formula & case & functional & remark & result \\
\hline
amorphous SiO$_2$ slab with an areal density of 4.1 OH per nm² & etch step (*O)3Si(OH) + HF(g) + NH3(g) → (*O)3SiF + H2O(g) + NH3(g) (HF replacing OH, with NH3 as the proton's relay), at a site where one Si atom starts bonded to O at 1.60, O at 1.63, O at 1.64, O at 1.64 Å, 1.45 nm² cell & r2SCAN+rVV10 & one patch of a glass that a learned potential made; one site of one small amorphous model; the surface is metastable, as it has a lower form & zero-point correction to the activation barrier from the adsorbed state -0.01 eV; zero-point correction to the apparent activation barrier, measured from the separated reactants 0.17 eV; ΔZPE for co-adsorbing both reactant molecules prior to reaction 0.18 eV; zero-point energy correction to the reaction energy, from separated reactants to separated products 0.02 eV \\
CH$_3$NC surface species on a RuAl(100) slab with aluminum termination & - & rev-vdW-DF2 & - & shortest adsorbate-to-substrate C–Al bond distance 2.00 Å; shortest adsorbate-to-substrate C–Ru bond distance 2.27 Å; shortest adsorbate-to-substrate N–Al bond distance 2.01 Å; length of the C–N bond in the adsorbed state 1.46 Å; length of the C–H bond in the adsorbed state 1.10 Å \\
wurtzite GaN with La on 8.33% of the cation sites & (0001) film at -1% biaxial strain, one quasi-random Ga44La4N48 cell, single domain & PBEsol & not checked against measurements & e33 0.79 C/m²; e31 -0.57 C/m²; e15 -0.42 C/m²; e31,f piezoelectric coefficient of a substrate-clamped film -0.83 C/m² \\
Si-H bond breaking by aqueous HF$_2$⁻ etchant on silicon (Si(SiH$_3$)(OH)$_2$-H cluster model) & 3 further explicit waters, etchant at 1 mol/L, associative path & r2SCAN-D4/SMD//B3LYP-D4 & this method missed its lab check & free energy of activation ΔG$_{act}$ (25 °C, max. rise from reactants or any prior minimum) 42.8 kJ/mol; per-bond log10 TST rate (rate in s⁻¹) for 1 M etchant at T = 25 °C 5.3 \\
the reaction CNH2* → CNH* + H* on Ru/Si-terminated CsCl-type RuSi(110) & - & rev-vdW-DF2 & this method missed its lab check & activation barrier relative to the adsorbed reactant 1.32 eV \\
hcp Ru(0001) / Zr-terminated CuAl2-type Zr2Si(110) junction & listed from the bottom up, matched at 4:1 surface cells, strained by up to 1%, each crystal's close-packed rows turned from the last one's by 27° & LAK + Landauer transport & the same calculation in r2SCAN missed its lab check on sharp joins of pure metals; an idealized interface & areal resistance 5.34 fΩ m²; mean probability of electron backscattering into the lower Ru for incidence from that side 91.9 %; mean electron reflection probability, upper Zr$_2$Si side 52.5 %; Landauer conductance per unit cross-sectional area 0.1352 ×10¹⁵ S/m² \\
amorphous HfO$_2$ with 6.7 OH per 100 Å² of surface & (cyclopentadienyl)tris(dimethylamido)hafnium adsorbed on a full inhibitor layer of pivalic acid (bound by tBuCOOH + OH* → C5H9O2* + H2O; 3.3 per nm²), 1.19 nm² cell, gas at 10 Pa & transition-state theory on ωB97M-V//r2SCAN+rVV10 & not checked against measurements; one patch of a glass that a learned potential made; with estimated vibrations & log10 of the equilibrium site occupancy (fraction of sites) by the intact molecule at 250 °C, neglecting reactions -8.7 \\
amorphous-phase InGaZnO$_4$ & O atom (bonded to 2 In, 1 Ga and 1 Zn; 3.68 Å from the defect) at an O vacancy (charge +2; the missing O was bonded to 1 Ga and 3 Zn; nearest metals Zn at 2.1 Å, Zn at 2.1 Å, Ga at 2.1 Å, Zn at 2.3 Å and Ga at 3.1 Å) & r2SCAN & such values missed their lab check; a learned potential made the glass & NQCC C_Q for ¹⁷O -3.19 MHz; electric field gradient asymmetry parameter 0.32 \\
amorphous indium gallium zinc oxide with an atomic ratio of In:Ga:Zn = 3:1:1 & O atom (bonded to 3 In and 1 Ga; 3.00 Å from the defect) at interstitial H (charge -1; as a hydroxyl; nearest metals In at 2.4 Å, In at 2.5 Å, In at 2.9 Å, Ga at 2.9 Å and Ga at 3.3 Å) & LAK on r2SCAN geometries & such values missed their lab check; a learned potential made the glass; metals trap two of the electrons, and in HSE06 such forms are almost never as stable as charge +1 & NQCC C_Q for ¹⁷O -2.10 MHz \\
CCHCHCHCCHC on the (10$\bar{1}$1) surface of ruthenium & - & rev-vdW-DF2 & - & total net Bader charge summed over the adsorbate atoms -1.45 e; ΔΦ upon adsorption (1 adsorbate per 0.93 nm²) -0.74 eV; harmonic ν$_{max}$ of the adsorbate 3058 cm-1 \\
aluminum at the symmetric [1$\bar{1}$0] tilt boundary Σ3 (112) of fcc copper & substituting for Cu, 6.39 solute atoms per nm² & LAK + Landauer transport & the same calculation in r2SCAN missed its lab check on pure metals' clean boundaries; may not be converged & segregation-induced change in GB specific resistance 0.18 fΩ m²; areal resistance 0.289 fΩ m²; mean electron reflectance 24.5 %; Landauer conductance per unit cross-sectional area 0.8496 ×10¹⁵ S/m² \\
gas-phase ligand exchange Rh(C2H4)2Cp + AlH3 → RhH(C2H4)2 + AlH2Cp & - & transition-state theory with Eckart tunneling on ωB97M-V//ωB97X-D3(BJ) & not checked against measurements & log10 of the bimolecular rate constant in cm³/(molecule·s) at 100 °C (high-pressure limit) -19.0; log10 of the bimolecular rate constant in cm³/(molecule·s) at 200 °C (high-pressure limit) -17.0; log10 of the bimolecular rate constant in cm³/(molecule·s) at 300 °C (high-pressure limit) -16.4; log10 of the bimolecular rate constant in cm³/(molecule·s) at 400 °C (high-pressure limit) -16.0 \\
3-layer stack of MoSi2N4 in AbBcBbA CaAbAaC AbBcBbA stacking & sites lettered from the bottom, anions in capitals & r2SCAN+rVV10 & - & lattice constant set equal to that of the freestanding monolayer 2.891 Å \\
scission of surface-bound CC(O)CHC(C)O into surface-bound CC(O)CHCO and a carbon adatom on Mo(111) & - & harmonic transition-state theory on optB88-vdW//rev-vdW-DF2 & the same calculation in rev-vdW-DF2 missed its lab check on barriers & log10 of the forward rate coefficient in s⁻¹ at 200 °C 3.1; log10 of the forward rate coefficient in s⁻¹ at 300 °C 5.0; log10 of the forward rate coefficient in s⁻¹ at 400 °C 6.3; log10 of the reverse rate constant in s⁻¹ at 300 °C, per site at unit coverages 2.5 \\
polar o-phase (Pca21) ZrO$_2$ (101) film with 8 layers of metal ions and vacuum on both sides & polar axis c, with 3 HF taken up on each face per 37 Å² cell & PBEsol on r2SCAN+rVV10 geometries & not checked against measurements; it may have no barrier to the lower form; sensitive to the arrangement of H; only metastable & vacuum level step across the film (positive-polarization side minus negative-polarization side) -2.02 eV \\
decomposition of chemisorbed or physisorbed C$_2$H$_6$ to surface-bound C$_2$H$_5$ and H on Si/Ti-terminated Ti$_5$Si$_3$(0001) & - & harmonic transition-state theory on rev-vdW-DF2 & this method missed its lab check on barriers; the program warned about an electronic state & log10 of the forward rate coefficient in s⁻¹ at 200 °C 9.9; log10 of the forward rate coefficient in s⁻¹ at 300 °C 10.2; log10 of the forward rate coefficient in s⁻¹ at 400 °C 10.4; log10 of the reverse rate constant in s⁻¹ at 300 °C, per site at unit coverages -5.9; log10 γ at 300 °C, γ = reaction probability per gas-surface collision -1.8 \\